At the r2SCAN level, tetragonal La$_2$Zn$_2$SbAsO$_2$ (P4mm) shows a m$_e$* in the ab plane of 0.15 mₑ and a c-axis electron effective mass of 1.6 mₑ.
According to r2SCAN+U, triclinic Ba$_2$MgMo$_4$(P$_2$O$_7$)$_4$ (P1) has an effective mass of electrons at an angle of 11° to the crystallographic b axis of 14 mₑ, an electron effective mass along an axis tilted 20 degrees from [10$\bar{1}$] of 18 mₑ and an electron effective mass along an axis tilted 15 degrees from [1$\bar{1}$1] of 23 mₑ.
At the r2SCAN level, monoclinic Gd$_2$W$_3$O$_{12}$ (C2/c) shows an electron effective mass along an axis tilted 18 degrees from [10$\bar{1}$] of 1.6 mₑ, a b-axis electron effective mass of 2.3 mₑ and an electron effective mass along an axis tilted 6 degrees from [101] of 3.7 mₑ.
At the r2SCAN+rVV10 level, monoclinic Cs$_4$Sb$_2$O$_5$ (Cm) shows a conduction-band effective mass along the [101] axis of 0.63 mₑ, a b-axis electron effective mass of 2.2 mₑ and an electron effective mass along an axis tilted 15 degrees from [10$\bar{1}$] of 3.5 mₑ.
At the r2SCAN+rVV10 level, trigonal TlPbInBr$_6$ (P$\bar{3}$1c) shows a m$_e$* in the ab plane of 1.6 mₑ and a c-axis electron effective mass of 1.6 mₑ.
At the r2SCAN level, LiRaCuF6 (P312) shows a m$_e$* in the ab plane of 32 mₑ and a c-axis electron effective mass of 34 mₑ.
According to r2SCAN+rVV10, C4H4CuO6 (P21212) has a c-axis electron effective mass of 12 mₑ and an effective mass of electrons along the crystallographic a axis of 46 mₑ.
At the r2SCAN+rVV10 level, hexagonal C$_4$H$_{12}$BrP (P6$_3$mc) shows a m$_e$* in the ab plane of 0.54 mₑ and a c-axis electron effective mass of 0.60 mₑ.
According to r2SCAN+rVV10, rhombohedral Nd$_3$DyS$_6$ (R$\bar{3}$) has a m$_e$* in the ab plane of 2.4 mₑ and a c-axis electron effective mass of 1.1 mₑ.
At the r2SCAN+rVV10 level, tetragonal AgPb$_4$O$_4$Cl (P4/n) shows a m$_e$* in the ab plane of 0.59 mₑ and a c-axis electron effective mass of 0.79 mₑ.
At the r2SCAN+rVV10 level, triclinic SeF (P1) shows an electron effective mass along an axis tilted 9 degrees from [110] of 0.21 mₑ, an electron effective mass along an axis tilted 9 degrees from [1$\bar{1}$0] of 0.74 mₑ and an electron effective mass perpendicular to the ab plane of 27 mₑ.
According to r2SCAN+rVV10, tetragonal Sr$_4$SCl$_6$ (P4$_2$/nmc) has a m$_e$* in the ab plane of 0.46 mₑ and a c-axis electron effective mass of 0.40 mₑ.
At the r2SCAN+rVV10 level, orthorhombic C$_4$N$_4$S$_3$ (Pbcn) shows a c-axis electron effective mass of 5.4 mₑ, a b-axis electron effective mass of 7.7 mₑ and an effective mass of electrons along the crystallographic a axis of 22 mₑ.
According to r2SCAN+rVV10, monoclinic Ba$_2$SiSe$_4$ (P2$_1$/c) has an electron effective mass m* along a direction tilted 4° from the reciprocal axis a* of 0.74 mₑ, a b-axis electron effective mass of 0.85 mₑ and a conduction-band effective mass at 4° from the c axis of 1.6 mₑ.
At the r2SCAN level, monoclinic Ba$_2$Mg(OH)$_6$ (P2$_1$/c) shows a m$_e$* at 6° from the ab-plane normal of 0.48 mₑ and an effective electron mass m*$_e$ (⊥ to that direction) of 0.44 mₑ.
At the r2SCAN+rVV10 level, monoclinic HgCdCl$_4$ (C2/m) shows a b-axis electron effective mass of 0.40 mₑ, a conduction-band effective mass at 20° from the c axis of 0.41 mₑ and an electron effective mass m* along a direction tilted 20° from the reciprocal axis a* of 0.55 mₑ.
According to r2SCAN+U+rVV10, monoclinic KAgFeBr$_5$ (C2/c) has a b-axis electron effective mass of 9.7 mₑ, an electron effective mass along an axis tilted 10 degrees from [101] of 13 mₑ and an electron effective mass along an axis tilted 8 degrees from [10$\bar{1}$] of 25 mₑ.
According to r2SCAN, Zn2Te2O7 (P1) has an electron effective mass along an axis tilted 13 degrees from [1$\bar{1}$0] of 0.68 mₑ, an electron effective mass along an axis tilted 18 degrees from [110] of 0.94 mₑ and a conduction-band effective mass at 8° from the c axis of 5.6 mₑ.
At the r2SCAN+rVV10 level, monoclinic Na$_3$USn$_2$Se$_6$ (C2/m) shows a b-axis electron effective mass of 8.7 mₑ, an electron effective mass along an axis tilted 14 degrees from [10$\bar{1}$] of 10 mₑ and an electron effective mass along an axis tilted 15 degrees from [101] of 22 mₑ.
At the r2SCAN+rVV10 level, monoclinic K$_3$Dy$_2$YTe$_6$ (C2/m) shows a b-axis electron effective mass of 0.41 mₑ, an effective mass of electrons along the crystallographic a axis of 0.41 mₑ and an electron effective mass perpendicular to the ab plane of 0.74 mₑ.
At the r2SCAN+rVV10 level, monoclinic AgInTeSe (Cc) shows a m$_e$* at 15° from the ab-plane normal of 0.065 mₑ, a b-axis electron effective mass of 0.078 mₑ and an electron effective mass at 15° from the a axis of 0.079 mₑ.
At the r2SCAN level, PtF3 (R-3) shows a m$_e$* in the ab plane of 3.0 mₑ and a c-axis electron effective mass of 3.4 mₑ.
According to r2SCAN, monoclinic Li$_4$P$_2$O$_8$·4H$_2$O (P2$_1$/c) has an electron effective mass along an axis tilted 24 degrees from [101] of 5.1 mₑ, a b-axis electron effective mass of 11 mₑ and an electron effective mass along an axis tilted 6 degrees from [10$\bar{1}$] of 15 mₑ.
At the r2SCAN+rVV10 level, monoclinic Sr$_2$ErPaBi$_4$ (P2/m) shows a b-axis electron effective mass of 2.0 mₑ, an electron effective mass along an axis tilted 4 degrees from [101] of 2.5 mₑ and an electron effective mass along an axis tilted 6 degrees from [10$\bar{1}$] of 13 mₑ.